First-principles data

Q: What does r2SCAN+U+rVV10 give for TlCu3O4 (space group P4/mmm)?
A: The mass density is 6.56 g/cm³, the energy relative to competing phases is 165 meV atom⁻¹ and the DOS at E$_{F}$ is 0.02 per eV per atom.

Task: estimate the r2SCAN+U result for VMg$_{3}$O$_{4}$ (space group P2/c).
Answer: maximum atomic magnetic moment μ$_{max}$ 2.20 Bohr magnetons, net magnetization 0.00 T and energy change from FM to the most stable non-FM ordering -144 meV per magnetic atom